We ran hybrid DFT (HSE06) on SrPbSn2Br8 [P2/m] and found that its computed band gap is 2.9 eV.